crystal, case, method, remark, quadrupole coupling C_Q of ¹⁷O [MHz]
amorphous InGaZnO4 of low density (5.24 g/cm³), "O atom (bonded to 2 Ga; to 2 Ga and 1 Zn without the defect; 2.39 Å from the defect) at interstitial H (charge +1; as a hydroxyl; nearest metals Zn at 2.5 Å, In at 2.7 Å, Ga at 3.2 Å, Ga at 3.4 Å and Zn at 3.5 Å)", LAK on r²SCAN geometries, such values missed their lab check; a learned potential made the glass, -4.70